crystal	space group	case	functional	remark	defect formation enthalpy ΔHf [eV]
Hf2TiS2Se4	P3m1	neutral S-on-Se antisite (site 1 of 4), 36-atom cell, from the pure elements	r²SCAN+D3(BJ)	-	-0.34
SnGe6Se3Te4	Cm	neutral Se vacancy (site 1 of 3), 42-atom cell, from the pure elements	rVV10	-	2.60
Cd4Hg2S3Se3	Pmm2	neutral Cd vacancy (site 4 of 4), 24-atom cell, from the pure elements	LDA	doubtful: it includes the strain energy of another functional's geometry	3.91
Ba3MgFe2O9	P-3m1	neutral Fe vacancy, 30-atom cell, from the pure elements	GAM	doubtful: it includes the strain energy of another functional's geometry	6.69
Hf4Cr2CN5	P-3m1, trigonal	neutral Hf-site vacancy (next to 3 C and 3 N), 48-atom cell, from the pure elements	PBEsol	-	5.01
Hf3Pd4Ge2Si2	C2/m, monoclinic	neutral antisite Si on the Pd sublattice, 33-atom cell, from the pure elements	vdW-DF-C09	doubtful: it includes the strain energy of another functional's geometry	2.04
Cd4Hg2Se3Te3	P3m1	neutral Te-on-Se antisite (site 1 of 3), 36-atom cell, from the pure elements	PET-OMat-S (machine-learned potential)	-	0.22
ordered In0.25Ga0.75As	P3m1, trigonal	neutral In-site vacancy, 32-atom cell, from the pure elements	r²SCAN+D3(BJ)	doubtful	2.96
ordered Ba0.5Sr0.5Mg2	F-43m, cubic	neutral Sr-site vacancy, 24-atom cell, from the pure elements	PET-MAD-S 1.6 (machine-learned potential)	-	1.62
TiW4CN4	Amm2	neutral C vacancy, 50-atom cell, from the pure elements	PBEsol	-	2.48
BaN3Cl	P21/m	neutral N vacancy (2-fold site), 30-atom cell, from the pure elements	r²SCAN	-	0.72
Sn4BiTe5	R-3m	neutral Sn vacancy (site 1 of 2), 30-atom cell, from the pure elements	r²SCAN	-	-0.95
Ti4Mo3Al9	P4/mmm, tetragonal	neutral Mo-site vacancy (site 2 of 2), 32-atom cell, from the pure elements	MS-PBEl	doubtful: it includes the strain energy of another functional's geometry	1.39
Fe2Pd9Ni	P4/mmm, tetragonal	neutral Fe-site vacancy, 48-atom cell, from the pure elements	r²SCAN	-	1.67
TiRu4NiAl2	R-3m	neutral Ru vacancy (14-fold site), 32-atom cell, from the pure elements	optB88-vdW	doubtful: it includes the strain energy of another functional's geometry	1.61
PbTiO3	P21/m, monoclinic	neutral O-site vacancy (2-fold site), 30-atom cell, from the pure elements	r²SCAN+rVV10	-	4.87
Pd4Au3Al	I4/mmm, tetragonal	neutral Pd-site vacancy, 32-atom cell, from the pure elements	HSE06	doubtful: it includes the strain energy of another functional's geometry	1.31
Ga3BNP3	Amm2	neutral Ga vacancy (next to 1 N), 32-atom cell, from the pure elements	r²SCAN+rVV10+SOC	doubtful: it includes the strain energy of another functional's geometry	3.76
GaAl6As6Sb	R3m, rhombohedral	neutral antisite Sb on the As sublattice (site 1 of 6), 42-atom cell, from the pure elements	HSE06	doubtful: it includes the strain energy of another functional's geometry	0.64
Mg14MnBi	P-6m2, hexagonal	neutral antisite Mn on the Mg sublattice (next to 12 Mg), 32-atom cell, from the pure elements	MACE-MPA-0 (machine-learned potential)	-	0.62
Sn4Sb3Te	Cmmm, orthorhombic	neutral Sb-site vacancy (site 1 of 2), 32-atom cell, from the pure elements	PBEsol	-	0.99
Cu6ZnGa	P-6m2, hexagonal	neutral Cu-site vacancy (site 2 of 2), 24-atom cell, from the pure elements	r²SCAN	-	0.82
Y2GaSi2	P4/mbm	neutral Ga vacancy, 30-atom cell, from the pure elements	r²SCAN	-	1.02
ordered Cd0.25Zn0.75S0.625Se0.375	P3m1, trigonal	neutral antisite Se on the S sublattice (site 2 of 5), 48-atom cell, from the pure elements	HSE06	-	0.14